compound; case; theory; remark; result
Si(001) 2x1 (rest of the surface covered with H); reaction In(CH3)3(g) → In(CH3)2* + CH3* (dissociative adsorption) at the two atoms of one dimer (bare Si and bare Si), 2.36 nm² cell; rev-vdW-DF2//r2SCAN+rVV10; not checked against measurements; "E_ads before reaction (negative = bound) -0.83 eV; E(product) − E(separated reactants) -3.03 eV"
α-cristobalite SiO2(101) with 4.9 F per nm²; ligand transfer F* + TiBr4 → Br* + TiFBr3, which hands Br to a top Si atom (originally bonded to 3 O and 1 F), 1.63 nm² cell; HSE06-D3(BJ)//r2SCAN+rVV10; not checked against measurements; "reactant adsorption energy before reaction (negative means binding) -0.50 eV; ΔE (separated reactants → separated products) 0.37 eV; reaction energy before product desorption, relative to the separated reactants -0.22 eV; product desorption energy 0.59 eV"
(0001) surface of β-Si3N4 terminated by Cl (6.0 nm⁻²) and NH (6.0 nm⁻²); etch step (*N)2(*NH)SiCl + H2O(g) → (*N)(*NH)SiCl(OH) + *NH (H2O breaking the Si-N back bond (to *N)), 1.50 nm² cell; r2SCAN+rVV10; not checked against measurements; "E_ads of the reactant (negative if bound) -0.17 eV; energy change on forming the product from the separated reactants 0.44 eV; energy of reaction from isolated reactants to product at the most favorable site sampled 0.32 eV"
clean Ge(111)-2×2 with adatoms; "reaction GeCl4(g) → GeCl3* + Cl* (dissociative adsorption; GeCl3 goes to the Ge rest atom and Cl to the Ge adatom) at an adatom and the nearest rest atom (bare Ge and bare Ge), 1.66 nm² cell"; RPBE//r2SCAN+rVV10; not checked against measurements; "reactant adsorption energy (negative if bound) 0.50 eV; E(product) − E(separated reactants) -0.97 eV"
3C-SiC(001)-2×1:H; reaction AlCH3(g) + H* → AlH(CH3)* (insertion in a surface bond) at a surface Si atom, 1.52 nm² cell; rev-vdW-DF2//r2SCAN+rVV10; not checked against measurements; "reactant adsorption energy (negative if bound) -0.45 eV; E(product) − E(separated reactants) -1.57 eV"
hydroxylated monoclinic HfO2(-111), with 2.3 terminal OH, 2.3 bridging OH and 2.3 H2O per nm²; reaction O-H* + AlCl3 → O-AlCl2* + HCl (first ligand exchange), 1.31 nm² cell; r2SCAN+rVV10; "not checked against measurements; includes a rearrangement of the surface; other bonds change too"; E_ads before reaction (negative = bound) -3.04 eV
clean InAs(110); "reaction CBr4(g) → CBr3* + Br* (dissociative adsorption; CBr3 goes to the In atom and Br to the As atom) at two bonded surface atoms (bare In and bare As), 1.57 nm² cell"; r2SCAN+rVV10; not checked against measurements; "reactant adsorption energy (negative if bound) -0.69 eV; reaction energy for the lowest-energy site found, from separated reactants to product -2.39 eV"
monolayer MoS2 with top-side S vacancies at one per 16 top S sites; etch step CH3F(g) → CH3 (near the surface, with no covalent bond to it) + F (on 2 Mo) (CH3F breaking its C-F bond), 1.40 nm² cell; RPBE//r2SCAN+rVV10; not checked against measurements; "E_ads of the reactant (negative if bound) 0.13 eV; energy change on forming the product from the separated reactants 1.16 eV"
hydroxylated β-Ga2O3(010), with 5.8 terminal OH and 5.8 bridging OH per nm²; "reaction O-GaMe2* + H2O2 → O-GaMe(OMe)* + H2O (oxidant's insertion; following O-H* + GaMe3 → O-GaMe2* + CH4; the grafted Ga is bonded to one O and one OH of the surface), 1.37 nm² cell"; ωB97M-V//r2SCAN+rVV10; not checked against measurements; "reactant adsorption energy (negative if bound) -1.00 eV; energy of the separated products relative to the separated reactants -4.14 eV; best-site reaction energy including product desorption, from separated reactants to separated products (best of the sites found) -4.24 eV; reaction energy ΔE, separated reactants → adsorbed products (before desorption) -4.94 eV; desorption energy of the gaseous product 0.80 eV"
clean AlN(11-20) surface; "reaction N2H4(g) → N2H3* + H* (dissociative adsorption; N2H3 goes to the Al atom and H to the N atom) at two bonded surface atoms (bare Al and bare N), 1.07 nm² cell"; r2SCAN+rVV10; not checked against measurements; "E_ads before reaction (negative = bound) -2.56 eV; E(product) − E(separated reactants) -2.07 eV; reaction energy referenced to the separated reactants, for the most favorable site found -2.52 eV"
Si0.5Ge0.5(100)(2×1) with two F per dimer (one on each atom); "etch step F2(g) → F (on a further Ge and a further Ge) + F (on the site's own Ge), with the surface's Ge-Ge parted (the first reaction of F2 near the Ge-Si back bond of (*Ge)(*Si)GeF2; once the site has reacted with 1 F2), at a site with one Ge that starts bonded to F at 1.72, F at 1.78, Si at 2.40 and Ge at 2.43 Å, 1.22 nm² cell"; RPBE//r2SCAN+rVV10; "not checked against measurements; one random arrangement of the alloy"; "E_ads of the reactant (negative if bound) 0.24 eV; energy change on forming the product from the separated reactants -4.05 eV"
α-Al2O3(0001) after chlorination, bearing 5.1 terminal Cl and 5.1 bridging OH per nm²; reaction O-H* + ZnEt2 → O-ZnEt* + C2H6 (first ligand exchange), 1.37 nm² cell; ωB97M-V//r2SCAN+rVV10; not checked against measurements; "reactant adsorption energy (negative if bound) -0.43 eV; energy of the separated products relative to the separated reactants -1.46 eV; best-site reaction energy including product desorption, from separated reactants to separated products (best of the sites found) -1.78 eV; reaction energy ΔE, separated reactants → adsorbed products (before desorption) -1.66 eV; desorption energy of the gaseous product 0.20 eV"